First-principles data

compound	symmetry	system	lab value	functional	result
cadmium silicon phosphide	I-42d	-	band gap = 2.2 eV	HSE06	calculated widest gap near the Fermi level 2.044 eV; calculated gap between filled and empty levels 2.044 eV
Ge2TeS6	C2/m	-	-	r2SCAN+rVV10	volume 22 Å³/atom
calcium chromium fluoride (CaCrF5)	C2/m	Fe_Cr center (site 1 of 2), 1 out of 4	-	r2SCAN	substitution energy 2.0 eV
C15 NbCr2	Fd-3m	Ir_Cr center, 1 out of 16	-	PBEsol	substitution energy -0.8 eV